Computed values

| Formula | Space group | System | Functional | Remark | Result |
|---|---|---|---|---|---|
| Sr2MgS3 | P-3m1 | - | DFT-r2SCAN | - | hole conductivity effective mass (directional harmonic mean) 0.552 m0; modulus of rigidity (Hill average) 33.36 GPa; polycrystalline Young's modulus (Hill) 84.26 GPa; elastic tensor component C$_{11}$ 95.79 GPa; elastic tensor component C$_{12}$ 41.90 GPa |
| trigonal NaIrS$_{2}$ | P$\bar{3}$m1 | - | vdW-DF-cx | - | hole conductivity effective mass (directional harmonic mean) 0.922 m0; modulus of rigidity (Hill average) 41.06 GPa; polycrystalline Young's modulus (Hill) 104.8 GPa; elastic tensor component C$_{11}$ 174.5 GPa; elastic tensor component C$_{12}$ 65.33 GPa |
| AgAu2AsS4 | Pmn21 | - | DFT-PBEsol | doubtful | hole conductivity effective mass (directional harmonic mean) 0.733 m0 |
| monoclinic BaSrGe$_{2}$Se$_{4}$ | P2/m | lattice parameters set to BaSrSn$_{2}$Se$_{4}$ values | DFT-PBEsol | doubtful | hole conductivity effective mass (directional harmonic mean) 0.645 m0 |
| HfZr2S6 | C2/m | - | rev-vdW-DF2 | - | hole conductivity effective mass (directional harmonic mean) 0.705 m0 |
| monoclinic C$_{6}$H$_{4}$N$_{2}$O | P2$_{1}$/c | under 1 GPa pressure | r2SCAN+D4 | doubtful | hole conductivity effective mass (directional harmonic mean) 3.792 m0 |
| wolframite-type magnesium tungstate | - | under uniaxial strain of -1% in the [010] direction | TM | doubtful | hole conductivity effective mass (directional harmonic mean) 3.583 m0 |
| C10H14O4Pt | P-1 | +1% biaxial strain in the (001) plane | DFT-HSE06 | doubtful | hole conductivity effective mass (directional harmonic mean) 2.190 m0 |
| trigonal Sc$_{2}$In$_{3}$AlN$_{6}$ | P3m1 | - | DFT-PBEsol | - | hole conductivity effective mass (directional harmonic mean) 0.534 m0 |
| ilmenite-type ZnSiO3 | R-3 | -1% biaxial strain in the (10-10) plane | DFT-HSE06 | doubtful | hole conductivity effective mass (directional harmonic mean) 1.777 m0 |
| monoclinic ScInN$_{2}$ | Cm | - | DFT-r2SCAN | doubtful | hole conductivity effective mass (directional harmonic mean) 0.520 m0 |
| tetragonal Sr$_{2}$HfTiO$_{6}$ | I4/m | +3% shear deformation between [001] and [110] | SG4 | doubtful | hole conductivity effective mass (directional harmonic mean) 1.721 m0 |
| alpha-quartz germanium dioxide | P3$_{1}$21 | under uniaxial strain of -1% in the [0001] direction | DFT-r2SCAN | doubtful | hole conductivity effective mass (directional harmonic mean) 4.586 m0 |
| C11H17NO3 | P1 | - | rVV10 | doubtful: the cell isn't fully relaxed | hole conductivity effective mass (directional harmonic mean) 4.475 m0 |
| triclinic C$_{14}$H$_{12}$Br$_{4}$ | P$\bar{1}$ | under 1.5 GPa pressure | DFT (LDA) | - | hole conductivity effective mass (directional harmonic mean) 1.448 m0 |
| chalcopyrite CdSnP2 | I-42d | +2% biaxial strain in the (100) plane | DFT-r2SCAN | - | hole conductivity effective mass (directional harmonic mean) 0.139 m0; strain-induced change in total energy 5.112 meV per atom; average in-plane normal stress (+ tensile, − compressive) 1.640 GPa |
| Na8Ba2Bi3Sb | Pm | - | DFT-PBEsol | doubtful: the gap is so narrow that the bands may be inverted | hole conductivity effective mass (directional harmonic mean) 0.112 m0 |
| orthorhombic Si$_{2}$CN$_{4}$ | Aea2 | under uniaxial strain of +1% in the [010] direction | r2SCAN+rVV10 | doubtful | hole conductivity effective mass (directional harmonic mean) 2.316 m0 |
| tetragonal MgHgGe$_{2}$P$_{4}$ | I$\bar{4}$ | under uniaxial strain of +2.4% in the [001] direction | WC | - | hole conductivity effective mass (directional harmonic mean) 0.195 m0 |
| rhombohedral NiHgF$_{6}$ | R$\bar{3}$ | - | DFT-r2SCAN | doubtful | hole conductivity effective mass (directional harmonic mean) 3.713 m0 |
| rhombohedral CB$_{4}$Cl$_{6}$O | R3m | - | DFT-r2SCAN | doubtful | hole conductivity effective mass (directional harmonic mean) 4.412 m0 |
| monoclinic K$_{2}$Ge$_{2}$Se$_{5}$ | P2$_{1}$/c | - | DFT-r2SCAN | doubtful | hole conductivity effective mass (directional harmonic mean) 2.654 m0 |
| trigonal ZrP$_{2}$O$_{6}$H$_{2}$ | P$\bar{3}$m1 | (0001) in-plane biaxial strain of +0.8% | r2SCAN+D3(BJ) | - | hole conductivity effective mass (directional harmonic mean) 1.861 m0; strain-induced change in total energy 0.995 meV per atom; average in-plane normal stress (+ tensile, − compressive) 1.665 GPa |
| rhombohedral LiCa$_{2}$AgCl$_{6}$ | R3 | - | N12 | doubtful | hole conductivity effective mass (directional harmonic mean) 3.575 m0 |
| triclinic SnC$_{2}$N$_{2}$Se$_{2}$ | P$\bar{1}$ | under 1 GPa pressure | rev-vdW-DF2 | doubtful | hole conductivity effective mass (directional harmonic mean) 0.909 m0 |
| AlGaTa2O8 | Cm | - | DFT-PBEsol | doubtful: two programs disagree under PBEsol | hole conductivity effective mass (directional harmonic mean) 2.982 m0 |
| triclinic Cd$_{3}$GeO$_{4}$ | P1 | - | DFT-r2SCAN | - | hole conductivity effective mass (directional harmonic mean) 0.599 m0; median optical transition energy E$_{med}$ 5.167 eV |
| NaAg2AlCl6 | R3, No. 146 | - | DFT-PBEsol | - | hole conductivity effective mass (directional harmonic mean) 2.823 m0 |
| triclinic C$_{6}$Br$_{4}$F$_{8}$N$_{2}$O$_{6}$ | P$\bar{1}$ | - | vdW-DF3-opt2 | doubtful | hole conductivity effective mass (directional harmonic mean) 3.818 m0 |
| rhombohedral Cd$_{2}$HgZn$_{2}$Se$_{5}$ | R3m | - | AK13 | - | hole conductivity effective mass (directional harmonic mean) 0.437 m0 |
| tetragonal Sr$_{4}$ZnCdSi$_{4}$O$_{2}$S$_{12}$ | P$\bar{4}$ | under uniaxial strain of +3% in the [100] direction | DFT-PBEsol | doubtful | hole conductivity effective mass (directional harmonic mean) 1.452 m0 |
| tetragonal Be$_{2}$SSe | I$\bar{4}$2d | - | DFT-r2SCAN | - | hole conductivity effective mass (directional harmonic mean) 0.570 m0 |